First-principles data

- In₅Mn₄Ni [P4/mmm]: r2SCAN reflectance at 589 nm 55.62 %, refractive index at 589 nm 2.469, extinction coefficient at 589 nm 3.197, refractive index at 193 nm 1.042, extinction coefficient at 193 nm 2.352
- orthorhombic lanthanum copper oxide: r2SCAN reflectance at 589 nm 6.078 %, refractive index at 589 nm 1.597, extinction coefficient at 589 nm 0.238, refractive index at 193 nm 2.560, extinction coefficient at 193 nm 1.002
- dimanganese nitride [P4₂/mnm]: PBEsol reflectance at 589 nm 56.82 %, refractive index at 589 nm 3.131, extinction coefficient at 589 nm 3.455, refractive index at 193 nm 1.072, extinction coefficient at 193 nm 1.549
- Br₃Cl₄Cs₄ISr₂ [Amm2]: HSE06 (remark: doubtful) reflectance at 589 nm 6.169 %, refractive index at 589 nm 1.661, extinction coefficient at 589 nm 0.000, extinction coefficient at 193 nm 0.246
- MgRu₂Ta [P4/mmm]: optPBE-vdW reflectance at 589 nm 55.06 %, refractive index at 589 nm 4.358, extinction coefficient at 589 nm 3.175, refractive index at 193 nm 1.209, extinction coefficient at 193 nm 2.577
- rhombohedral double perovskite Ba₂BiO₆Ta, at 6 GPa: G0W0+BSE reflectance at 589 nm 17.79 %, refractive index at 589 nm 2.459
- Ag₃F₇Ge [R3m]: r2SCAN reflectance at 589 nm 8.795 %, refractive index at 589 nm 1.836, extinction coefficient at 589 nm 0.097, refractive index at 193 nm 1.687, extinction coefficient at 193 nm 0.256
- uranium diantimonide [P4/nmm], uniaxial strain ∥ [100]: +0.5%: r2SCAN (remark: doubtful: the cells may be in different spin or electronic states, so their differences needn't come from the stated change) reflectance at 589 nm 50.10 %, refractive index at 589 nm 3.467, extinction coefficient at 589 nm 2.800, refractive index at 193 nm 1.560, extinction coefficient at 193 nm 2.757